Crystal  Symmetry  System  Theory  Remark  Surface energy per unit area [J/m²]
Au8Sb  I4/mmm  (110) surface, 12.6 Å film  rVV10  doubtful: it includes the strain energy of another functional's geometry  1.13